Computed values

With PBE+D3(BJ), we obtain for a neutral Mo-on-Nb antisite in NbMo2S3Se3 (space group P3m1) (36-atom cell) (remark: doubtful) an electronic DOS in a window of about ±0.4 eV centered on the Fermi energy of 0.217 states/eV per atom.

With DFT-LDA, we obtain for Ta substituting for Zr (site 1 of 2) in HfZr3O8 (space group Amm2) (1 in 6) (remark: doubtful: it includes the strain energy of another functional's geometry) an energy of substitution of 3.38 eV.

Calculations on the (010) facet of SrZrAl2Ge2 (space group Imm2, #44) (film thickness 8.5 Å) with DFT (PBE) yield a work function φ of 3.51 eV.

With HSE06 hybrid DFT, we obtain for the (11-20) facet of Be3ZnS2Te2 (space group R3m, #160) (film thickness 3.8 Å) an EA of 2.49 eV.